Computed values

With HSEsol, we obtain for sodium oxide (Pnma) (+3% uniaxial strain along [100]) a calculated direct band gap of 3.098 eV.